We ran transition-state theory on optB88-vdW//r2SCAN+rVV10 on the reaction O-H* + Hf(NMe2)4 → O-Hf(NMe2)3* + HNMe2 (Hf(NMe2)4 = tetrakis(dimethylamido)hafnium) at a full inhibitor layer of (diethylamino)trimethylsilane (bound by SiMe3(NEt2) + H* → SiC3H9* + C4H11N; 2.5 per nm²) on amorphous HfO2 with 6.7 OH per nm² (1.19 nm² cell, gas at 10 Pa) (remark: not checked against measurements; a surface atom is drawn up, over an unknown barrier; one patch of a glass that a learned potential made; the top may be a constrained point on the way into the layer; with estimated vibrations) and found that its log10 of the net turnover frequency in s⁻¹ at 150 °C, neglecting competing reactions is -10.3, its log10 of the net turnover frequency in s⁻¹ at 250 °C, neglecting competing reactions is -9.4 and its log10 of the net turnover frequency in s⁻¹ at 350 °C, neglecting competing reactions is -8.7.

We ran transition-state theory on optB88-vdW//r2SCAN+rVV10 on the reaction C5H9O2* + H* → tBuCOOH at a full inhibitor layer of pivalic acid (bound by tBuCOOH + NH2* → C5H9O2* + NH3; 3.4 per nm²) on NH₂/NH-terminated amorphous Si₃N₄ (4.3 NH₂/nm², 4.3 NH/nm²) (supercell area of 1.16 nm²) (remark: r2SCAN+rVV10 missed its lab check on layers' densities and losses; a higher saddle may lie on the way; its edge-sharing tetrahedra may be unusually reactive; one patch of a glass that a learned potential made; the loss may only thin the layer; the slab has a lower form) and found that its log10 of the net turnover frequency in s⁻¹ at 150 °C, neglecting competing reactions is -26.6, its log10 of the net turnover frequency in s⁻¹ at 250 °C, neglecting competing reactions is -17.9, its log10 of the net turnover frequency in s⁻¹ at 350 °C, neglecting competing reactions is -12.0 and its log10 of the net turnover frequency in s⁻¹ at 450 °C, neglecting competing reactions is -7.8.

When the reaction O-H* + Ru(dmpd)2 → O-Ru(dmpd)* + Hdmpd (Ru(dmpd)2 = bis(2,4-dimethylpentadienyl)ruthenium) at a full inhibitor layer of acetic acid (bound by AcOH + OH* → C2H3O2* + H2O; 0.7 per nm²) on methylated a-SiO₂ (SiOCH model) with 2.8 Si-CH₃ and 1.4 OH per nm² (A = 1.45 nm², P = 10 Pa) is calculated with transition-state theory on r2SCAN+rVV10 (remark: not checked against measurements; a higher saddle may lie on the way; from a constrained structure, not a true saddle; one patch of a glass that a learned potential made; the slab may have a lower form; the true top may be higher; with estimated vibrations), the log10 of the net turnover frequency in s⁻¹ at 150 °C, neglecting competing reactions is -25.2, the log10 of the net turnover frequency in s⁻¹ at 250 °C, neglecting competing reactions is -20.5 and the log10 of the net turnover frequency in s⁻¹ at 350 °C, neglecting competing reactions is -17.3.

We ran transition-state theory on r2SCAN+rVV10 on the reaction [C8H20NSi]* + HfCp(NMe2)3 → NMe2* + [C8H20NSi]Hf(C5H5)(NMe2)2* (HfCp(NMe2)3 = (cyclopentadienyl)tris(dimethylamido)hafnium) at a full inhibitor layer of butyl(dimethylamino)dimethylsilane (bound by SiMe2(nBu)(NMe2) → SiC8H20N* + ½ H2; 1.3 per nm²), less one molecule per cell, on Cu (111), bare (A = 1.48 nm², P = 10 Pa) (remark: not checked against measurements; from a constrained structure, not a true saddle; the final products' energy is unknown; with estimated vibrations) and found that its log10 of the net turnover frequency in s⁻¹ at 150 °C, neglecting competing reactions is -20.3, its log10 of the net turnover frequency in s⁻¹ at 250 °C, neglecting competing reactions is -16.9 and its log10 of the net turnover frequency in s⁻¹ at 350 °C, neglecting competing reactions is -14.5.